Computed values

Q: What does r²SCAN give for carbon at the oxygen position (site 1 of 2) in scandium aluminate perovskite in Pnma, no. 62 (with 8.33% carbon) (remark: doubtful: two programs disagree under PBEsol)?
A: The largest local spin magnetic moment μ_spin is 1.063 μ_B.